{"formula": "gaseous S3", "case": "name: trisulfur", "xc": "PBE0-D3(BJ)//ωB97X-D3(BJ)", "IP_vert [eV]": 9.66}
{"formula": "m-HfO2", "case": "vacancy–Sn defect pair (VO–SnHf), charge -1, spin 1/2, on the O site with 3 Hf at a mean 2.08 Å, about C1 symmetry, nucleus: Hf with 6 O at 2.03 to 2.19 Å, 3.4 Å from the atom with the most spin", "xc": "PBEsol on HSE06 geometries", "Voronoi spin population of the atom [electrons]": 0.099}
{"formula": "pre-reactive complex for gas-phase ligand exchange between SiH(CH3)3 and AlH3 to form SiH2(CH3)2 and AlH2(CH3)", "case": "singlet spin state", "xc": "PW6B95-D3(BJ)//ωB97X-D3(BJ)", "remark": "not checked against measurements", "ΔH(298 K) relative to separated reactants [kJ mol⁻¹]": -44.5}
{"formula": "isolated Ru adatom at the A step of stepped Rh(111) (square microfacet)", "xc": "transition-state theory on RPBE with PBEsol's prefactor", "remark": "the same calculation in r2SCAN+rVV10 missed its lab check on barriers; functionals disagree on its spin; the prefactor is assumed, and may be tenfold off", "frequency per pathway of exchange descent at the step edge at 25 °C [s⁻¹]": 1e+09, "frequency per pathway of exchange descent at the step edge at 100 °C [s⁻¹]": 5.5e+09, "frequency per pathway of exchange descent at the step edge at 250 °C [s⁻¹]": 3.6e+10, "frequency per pathway of exchange descent at the step edge at 400 °C [s⁻¹]": 1e+11}
{"formula": "F_O defect in melt-quenched amorphous InGaZnO4 (quench rate: 3 K/ps)", "case": "EF at the CBM, chemical potentials referenced to ½F2 and ½O2", "xc": "HSE06 (relaxed in HSE06)", "remark": "a learned potential made the glass; not checked against measurements; some sites trap no further electrons", "formation energy standard deviation among defect sites, charge +1 [eV]": 0.41}
{"formula": "Si(111):H, one H on each top Si atom, after substituting I for 7.8 H per nm²", "case": "reaction H(surface) + HI(g) → I(surface) + H2(g), 1.15 nm² surface cell", "xc": "RPBE//r2SCAN+rVV10", "remark": "r2SCAN+rVV10 missed its lab check on metals", "integral reaction energy at this coverage, averaged from zero coverage [eV]": -0.19, "ΔEr averaged over the coverage interval starting at 5.2 nm⁻² and ending at this coverage [eV]": 0.29}
{"formula": "gaseous H2S2", "case": "name: disulfane", "xc": "ωB97M-V//ωB97X-D3(BJ)", "IP_vert [eV]": 10.01, "IE_ad [eV]": 8.97, "electron affinity (adiabatic) [eV]": 0.65}
{"formula": "amorphous SiO2 with 4.1 OH per nm²", "case": "reaction O-H* + MoO2Cl2 → O-MoO2Cl* + HCl at a full inhibitor layer of pinacolborane (bound by HBpin + H* → BC6H12O2* + H2; 2.8 per nm²), 1.45 nm² cell", "xc": "HSE06-D3(BJ)//r2SCAN+rVV10", "remark": "not checked against measurements; one patch of a glass that a learned potential made; the reference layer relaxed to a lower form; the slab has a lower form", "apparent activation energy relative to the separated reactants [eV]": 1.22, "activation energy from the adsorbed state [eV]": 1.76, "E(adsorbed products) − E(separated reactants) [eV]": 1.06, "overall energy change of reaction from isolated reactants to isolated products [eV]": 0.95}
{"formula": "antipolar o-Hf0.5Zr0.5O2 (Pbca) containing 12.5% La and 6.25% Ce on a cation basis plus compensating V_O on 3.12% of the O sublattice", "case": "0 GPa, Hf13Zr13La4Ce2O62 quasirandom supercell, single configuration", "xc": "DFT (PBEsol)", "remark": "not checked against measurements; the antipolar phase is strongly distorted", "shortest cell edge in the pseudocubic setting [Å]": 5.142, "bpc (apc ≤ bpc ≤ cpc) [Å]": 5.168, "max(apc, bpc, cpc) [Å]": 5.258}
{"formula": "the gas-phase dissociation RuF → Ru + F", "xc": "r2SCAN-D4//ωB97X-D3(BJ)", "remark": "not checked against measurements; includes a large, rough spin-orbit shift; an atom's spin-orbit lowering may be too small", "bond dissociation energy at 0 K [eV]": 4.38}
{"formula": "gas-phase dissociative ionization e⁻ + SnMeBr2 → SnMeBr⁺ + Br + 2 e⁻", "xc": "CCSD(T)//ωB97X-D3(BJ)", "remark": "not checked against measurements", "0 K thermochemical threshold energy [eV]": 10.42}
{"formula": "polar orthorhombic ZrO2 (Pca21) with clustered Ce dopants on 12.5% of the cation sites", "case": "zero stress, Zr28Ce4O64 supercell, homogeneous switching with the polar and spacer layers exchanging roles", "xc": "r2SCAN meta-GGA", "remark": "not checked against measurements", "transition-state energy for polarization switching, relative to the initial polar state [meV per formula unit]": 22.1, "E_reversed − E_initial (dopants fixed in place) [meV per formula unit]": 7.3, "½ΔP on switching, c-axis component [μC/cm2]": 43.9}
{"formula": "W (110), bare", "case": "reaction [C2H3O2]* + HfCl4 → Cl* + [C2H3O2]HfCl3* at a full inhibitor layer of acetic acid (bound by AcOH → C2H3O2* + ½ H2; 7.4 per nm²), 1.48 nm² surface unit cell, gas-phase pressure of 10 Pa", "xc": "transition-state theory on optB88-vdW//r2SCAN+rVV10", "remark": "not checked against measurements; a chelated product may be lower; an unconfirmed saddle; with estimated vibrations", "log10 of the net turnover frequency in s⁻¹ at 150 °C, neglecting competing reactions": -25.6, "log10 of the net turnover frequency in s⁻¹ at 250 °C, neglecting competing reactions": -21.0, "log10 of the net turnover frequency in s⁻¹ at 350 °C, neglecting competing reactions": -17.8}
{"formula": "MoO2Cl2 adsorption on OH- and H-covered Ge(100)-2×1, one OH and one H per dimer, all OH on the same side of the row", "case": "adsorbed as the whole molecule, 0.78 per square nanometre", "xc": "r2SCAN+rVV10", "deformation energy of the substrate [eV]": 0.17, "molecular deformation energy on adsorption [eV]": 0.69, "adsorbate-slab interaction energy, excluding deformation energies [eV]": -2.04, "E_ads,nl (nonlocal dispersion part of the adsorption energy) [eV]": -0.38, "ΔE_ZPE on adsorption [eV]": 0.02, "largest harmonic wavenumber of the adsorbed species [cm-1]": 977}
{"formula": "surface reaction WF6_ads + H_ads → WF5_ads + HF_ads on Si-terminated tetragonal WSi2(112)", "xc": "r2SCAN+rVV10//rev-vdW-DF2", "remark": "this method puts whole depositions too far uphill", "reaction energy with each species adsorbed separately [eV]": 1.06}
{"formula": "gaseous AsHF", "case": "name: fluorohydridoarsenic", "xc": "binary-encounter-Bethe (BEB) theory on Hartree-Fock orbitals with an ωB97M-V threshold", "remark": "not checked against measurements", "maximum total EI cross section [Å²]": 4.83, "electron impact energy at maximum σ_ion [eV]": 76}
{"formula": "N_2O≡Si dangling bond near the Si(001)/Si4O5N2 interface", "case": "4.1 Å into the amorphous Si4O5N2 from interface 1, total charge 0, reaction: Si-Cl + H2O → Si-OH + HCl", "xc": "r2SCAN + harmonic transition-state theory", "remark": "one path at one site in one model; an end point may not be fully relaxed; the path dips below its start; only H's modes are counted, with one too many at the saddle; no tunnelling; not checked against measurements", "deuterium kinetic isotope effect (kH/kD) on the forward rate constant at 125 °C": 1.5, "deuterium kinetic isotope effect (kH/kD) on the forward rate constant at 400 °C": 1.3}
{"formula": "bare (0001) surface of α-Al2O3", "case": "reaction H2S → SH* + H* (dissociative adsorption), 1.37 nm² surface cell", "xc": "r2SCAN+rVV10", "remark": "not checked against measurements", "adsorption energy prior to reaction, negative for binding [eV]": -1.01, "ΔE_rxn from the separated reactants to the product [eV]": -1.47, "energy change from the separated reactants to the product, at the best site located [eV]": -1.61}
{"formula": "a-C:H (36% H) containing one added Al atom", "case": "averaged over the lowest-energy site in each cell", "xc": "HSE06 on r2SCAN geometries", "remark": "not checked against measurements; the glass is a bond-switching model; an electronic state is unsure; charge or spin leaves the guest in some cells", "charge-state transition level (0/+1) referenced to the VBM [eV]": 0.92}
{"formula": "gaseous ZnMe(vinyl)⁺", "case": "doublet, cation of: methyl(vinyl)zinc", "xc": "ωB97X-D3(BJ)", "shortest centre–ligand Zn–C bond distance [Å]": 1.928, "longest centre–ligand distance r_max(Zn–C) [Å]": 2.073, "C–Zn–C angle [°]": 177}
{"formula": "lone chromium adatom on suspended monolayer graphene with a subnanometre pore of one missing C6 ring, its 6 rim atoms replaced by nitrogen", "xc": "HSE06+rVV10 on r2SCAN+rVV10 geometries", "remark": "the same calculation in r2SCAN+rVV10 missed its lab check", "Eb at the lowest-energy site, relative to the free atom (positive = bound) [eV]": 4.28, "ΔE_min (ref. adatom on pristine sheet) [eV]": -4.03}
{"formula": "aqueous [Ni(C3H2O4)2(H2O)2]²⁻", "case": "octahedral, triplet, ligand bound by 4 carboxyl O; ligand, in any protonation state: malonate", "xc": "ωB97M-V/SMD//B3LYP-D4 with no outer waters", "HOMO level [eV]": -9.240, "E_LUMO (possibly a diffuse state) [eV]": 0.787, "continuum-model energy of solvation [kJ mol⁻¹]": -815.1, "μ about the COM [D]": 12.01}
{"formula": "tetragonal Zr2Si", "sg": "I4/mcm", "case": "native Zr interstitial (Zr_i)", "xc": "PBEsol + defect scattering theory", "remark": "not checked against measurements", "average residual resistivity per at.% over crystal directions, dilute limit [μΩ cm per at.%]": 55.2}
{"formula": "N on O's site in amorphous Ga2O3", "case": "at an O site originally bonded to Ga at 1.82 Å, Ga at 1.91 Å, Ga at 1.95 Å", "xc": "r2SCAN meta-GGA", "remark": "a learned potential made the glass; not checked against measurements, and a related check on crystals missed; the RPA puts such levels lower in energy; one site in one model", "charge-state transition level (-1/+1) under the CBM [eV]": 1.10}